First-principles data

1. entrance-channel complex of the gas-phase Nb(CH3)3Cl2 + SiH3N(CH3)2 → Nb(N(CH3)2)(CH3)2Cl2 + SiH3CH3 exchange reaction, singlet: ωB97X-D3(BJ) Nb-C distance (bond that the reaction breaks) 2.17 Å, Nb-C Mayer bond order (bond that the reaction breaks) 1.12, Si-N distance (bond that the reaction breaks) 1.80 Å, Si-N Mayer bond order (bond that the reaction breaks) 0.83, Nb-N distance (bond that the reaction forms) 2.44 Å, Nb-N Mayer bond order (bond that the reaction forms) 0.29